DFT results

HSE06 ΔSCF on r2SCAN+rVV10 geometries gives an F atom (bonded to 2 Hf of the surface) of reacted F2 (split into 2 × F (on Hf)) on hydroxylated monoclinic HfO2(-111), with 2.3 terminal OH, 2.3 bridging OH and 2.3 H2O per nm² (coverage 0.76 per nm²) (remark: not checked against measurements; other products may be lower) a core-level F 1s binding-energy shift (relative to F bonded to F in gaseous F2) of -7.58 eV.